{"formula": "β-Ga2O3", "sg": "C2/m", "case": "Sn on Ga's site next to a vacancy of Ga, charge -1, spin 1/2, on the Ga site with 4 O at a mean 1.84 Å and the Ga site with 4 O at a mean 1.84 Å, about Cs symmetry, nucleus: Ga with 4 O at 1.83 to 1.86 Å, 4.28 Å from the atom with the most spin", "xc": "DFT-HSE06", "remark": "this charge is never the stable one; the isotropic part lacks core polarization", "⁶⁹Ga A-tensor eigenvalue of least magnitude [MHz]": -3.85, "⁶⁹Ga A-tensor eigenvalue of intermediate magnitude [MHz]": -4.67, "largest-magnitude principal value of the ⁶⁹Ga hyperfine tensor [MHz]": -4.79}
{"formula": "wurtzite gallium nitride", "case": "Re at the Ga position (Re(Ga)), charge +1, spin 1/2, about Cs symmetry, nucleus: Ga with 4 N at 1.94 to 1.98 Å, 3.28 Å from the atom with the most spin, mean of 2 alike", "xc": "DFT-HSE06", "remark": "the isotropic part lacks core polarization", "⁶⁹Ga A-tensor eigenvalue of least magnitude [MHz]": 35.4, "⁶⁹Ga A-tensor eigenvalue of intermediate magnitude [MHz]": 36.3, "largest-magnitude principal value of the ⁶⁹Ga hyperfine tensor [MHz]": 46.1}